Calculated properties

Formula, Space group, Functional, Result
ZnSbCl₇, P-1, r²SCAN+rVV10, ρ_calc 3.19 g/cc; energy relative to competing phases 3 meV per atom; atomisation energy per atom 2.59 eV atom⁻¹
VBaO₃, P6₃/mmc, r2SCAN, ρ_calc 6.05 g/cc; energy relative to competing phases 56 meV per atom; atomisation energy per atom 6.02 eV atom⁻¹; N(EF) 0.24 per eV per atom
Zn4CO, P1, r2SCAN, ρ_calc 5.84 g/cc; energy relative to competing phases 86 meV per atom; atomisation energy per atom 3.18 eV atom⁻¹; N(EF) 0.15 per eV per atom
AlGa₄Ru₆Cr, Immm, r2SCAN, ρ_calc 9.93 g/cc; energy relative to competing phases 5 meV per atom; atomisation energy per atom 5.04 eV atom⁻¹; N(EF) 0.80 per eV per atom